{"formula": "Ru(CO)3/Ru(10-11) adsorption system", "xc": "RPBE//rev-vdW-DF2", "remark": "the same calculation in rev-vdW-DF2 missed its lab check; a ligand is bound by another atom than usual", "formation energy ΔE_f with respect to solid ruthenium and gaseous CH4, H2O and H2 [eV]": 4.81}
{"formula": "Mo(PF3)5 adsorbed on Mo(110) precovered with 4.6 N per nm²", "case": "1.75 nm² cell", "xc": "r2SCAN+rVV10//rev-vdW-DF2", "remark": "the same calculation in rev-vdW-DF2 missed its lab check on clean surfaces; the layer rearranges into a higher form than its reference, and a lower one may exist; an adsorbed state may be short-lived; the search may have missed a lower arrangement of the layer", "formation energy ΔE_f with respect to solid molybdenum and gaseous HF, PH3 and H2 [eV]": -12.90}
{"formula": "Cl_i in a melt-quenched a-InGaZnO4 model, dT/dt = -3 K/ps during the quench", "case": "at a site where it rests at charge -1 as a chloride ion, with Cl bonded to Zn at 2.56 Å, In at 2.62 Å, In at 3.00 Å, Fermi level at the conduction band minimum, against ½Cl2", "xc": "HSE06", "remark": "a learned potential made the glass; not checked against measurements; one site in one model", "defect formation energy, q = -1 [eV]": -0.48}
{"formula": "Zn(hfac) adsorbed on Rh(111)", "case": "hfac: hexafluoroacetylacetonate", "xc": "rev-vdW-DF2", "remark": "this method missed its lab check", "ΔE_f (vs. Zn(s), H2O(g), CH4(g), HF(g), H2(g)) [eV]": 7.65}